DFT results

* AgPdO(PO4) [P-1], temp. 300 K: DFT-r2SCAN cubic force at classical thermal amplitudes (% of harmonic) 15, 4ph percentage of the scattering rate of heat-carrying modes 13, 100 × κC/(κP + κC) 21